tolovkite (IrSSb)
functional: r²SCAN
high-frequency relative permittivity: 14.59
min. optical phonon freq. (Γ point): 110 cm^-1
wavenumber of the highest vibrational mode at the Brillouin zone center with TO–LO splitting: 357 cm^-1
1/ε_∞ − 1/ε_0: 0.0155